TiSn2O4 (P42/mbc), compare: mixture / PBEsol against the same mixture relaxed again / PBEsol energy relative to the mixture of competing phases: -7 meV per atom
Ni2Mo3O8 (P63mc) / r2SCAN+U / shear elastic modulus: 63 GPa / tensile modulus: 170 GPa
Sr16Cu8O23 (P-1) / r2SCAN+U / maximum local moment m_max: 0.54 Bohr magnetons / saturation magnetisation μ_0M_s: 0.00 T / lowest energy among non-FM spin configurations, referenced to FM: -132 meV per magnetic atom
Y4BiTe7(111) (P-4m2) / r2SCAN+rVV10 / electron work function: 4.3 eV